First-principles data

r2SCAN+rVV10 with HSE06 band edges predicts that cubic HfN(100) deposited on tetragonal HfO2(001) (remark: this method failed a lab check: a barrier's change between two metals on one substrate) has an electron barrier height of 1.08 eV and a hole barrier height of 5.23 eV.